Simulation summary

* CaSb2 (P21/m): r2SCAN, from the optical spectrum plasma energy of the free electrons 1.88 eV
* Zr3Cu4Ge2 (P-62m, hexagonal): PBEsol, at 300 K with vibrations volume at 300 K with vibrations by PBEsol 15.63 Å³ per atom
* Mn3GeS4 (Pm-3m, cubic): r2SCAN mean electron mass 0.21 m_e
* cubic CsPbF3 (Pm-3m, cubic): r2SCAN+rVV10 energy of formation -2.73 eV/atom
* Hg3Br2 (C2/m, monoclinic): r2SCAN+D4 volume 30.5 Å³/atom
* PdCu2H2 (I4/mmm, tetragonal): r2SCAN net moment 0.00 μB/atom
* CeThSb2N2 (P4mm, tetragonal): r2SCAN energy of formation -1.37 eV/atom
* cotunnite (PbCl2) (Pnma): r2SCAN+rVV10 lowest optical vibration 26 cm⁻¹, highest vibration at Γ, with the longitudinal shift 226 cm⁻¹
* YBiI6 (R3, rhombohedral): r2SCAN density 4.77 g/cm³, energy above competing phases 1 meV/atom, cohesive energy 2.83 eV/atom
* La4Bi2O6(SO4)Se2 (P1, triclinic): r2SCAN net moment 0.00 μB/atom
* Tl2Sn2Te3 (R-3m, rhombohedral): vdW-DF-cx density 7.51 g/cm³, energy above competing phases 27 meV/atom
* V2OsSi2 (P4/mbm, tetragonal): r2SCAN energy of formation -0.43 eV/atom
* rhombohedral perovskite LaAlO3: r2SCAN, averaged at 300 K mean hole mass 1.80 mₑ
* CuNi3O4 (I4/mmm): r2SCAN+U net moment 0.00 μB/atom
* Li3YF6 (R3, rhombohedral), no spin: r2SCAN theoretical band gap 8.50 eV
* PbAlF5 (P2_1/m, monoclinic): HSE06 theoretical band gap 6.98 eV
* ThAl2 (P6/mmm, hexagonal): r2SCAN+rVV10, from the Fermi surface mean plasma frequency 2.10 eV
* CaLa3Si4 (Amm2, orthorhombic): PBEsol phonon-limited resistivity at 300 K along the best direction 73.67 μΩ cm, ratio of the highest to the lowest resistivity by direction 1.19, phonon-limited resistivity at 77 K by Ziman's formula 11.58 μΩ cm, rise of the phonon-limited resistivity with temperature at 300 K 0.37 % per K, Drude lifetime of the electrons at 300 K 10.2 fs, plasma energy in PBEsol 2.48 eV
* Cs3LaI4Br2 (P-4, tetragonal): r2SCAN electronic permittivity by r2SCAN 3.26
* RhSbSe (P2_13, cubic): r2SCAN+rVV10 density 8.46 g/cm³, energy above competing phases -133 meV/atom, cohesive energy 4.42 eV/atom; vs experiment: density = 8.56 g/cm³ (pyrite type, 298 K, ordered, X-ray density)
* AgCuTeBr6 (R3): r2SCAN+D4 net moment 0.00 μB/atom
* Tl2CuIn3S6 (R3m): r2SCAN energy of formation -0.64 eV/atom
* AlTiO3 (Pnma): r2SCAN+U energy of formation -3.21 eV/atom
* Li3CoAl2 (P-3m1): PBE density 2.68 g/cm³, energy above competing phases 74 meV/atom, cohesive energy 2.99 eV/atom, states at Fermi level 0.56 per eV per atom
* PbAl2S4 (I-4, tetragonal): r2SCAN+rVV10 highest vibration at Γ, without the longitudinal shift 464 cm⁻¹, strongest Raman line between 120 and 400 cm⁻¹ 162 cm⁻¹, scattering efficiency of the strongest Raman line between 120 and 400 cm⁻¹ 623.8 10⁻⁹ per cm and steradian, scattering efficiency of all the Raman lines between 120 and 400 cm⁻¹, longitudinal ones aside 1386.4 10⁻⁹ per cm and steradian, share of the strongest Raman line between 120 and 400 cm⁻¹ in the spectrum's area 23 %
* Na2UO4 (Cmmm, orthorhombic): r2SCAN+rVV10 energy of formation -2.76 eV/atom; vs experiment: Na2UO4 (β): formation enthalpy = -1884.6 kJ/mol (298.15 K, solution calorimetry)
* HfGeO4 (I4_1/a, tetragonal): r2SCAN (remark: without LO-TO splitting) top optical phonon 800 cm-1
* LiLuOF2 (Cmcm, orthorhombic): r2SCAN energy of formation -3.69 eV/atom
* Ra2SbI (R-3m, rhombohedral): r2SCAN+rVV10 volume 49.2 Å³/atom
* KHg2 (P6_3/mmc, hexagonal): PBEsol density 8.53 g/cm³, states at Fermi level 0.48 per eV per atom; vs experiment: KHg2 (α, KHg2 type, orthorhombic, Imma): density = 7.95 g/cm³
* LuMgPb (I4/mmm, tetragonal): r2SCAN+rVV10 density 9.06 g/cm³, energy above competing phases -57 meV/atom, cohesive energy 3.61 eV/atom, states at Fermi level 0.28 per eV per atom
* Sb2TeCl (R-3m, rhombohedral): r2SCAN with spin-orbit coupling inversion energy by r2SCAN (negative if inverted) -0.08 eV